ordered Cs₀.₅Rb₀.₅H (R3m, No. 160) by B3LYP -> calculated electronic band gap 4.1 eV
InAl2N3 (P3m1) by MS2 -> calculated electronic band gap 1.3 eV
Li₃BiS₄ (I4̄2m, No. 121) by rev-vdW-DF2 -> min. optical phonon freq. at Γ (imag. as negative) 84.13 cm^-1
Mn₃PdC (Pm3̄m, No. 221) by PBEsol (remark: not the ground state) -> min. optical phonon freq. at Γ (imag. as negative) 159.2 cm^-1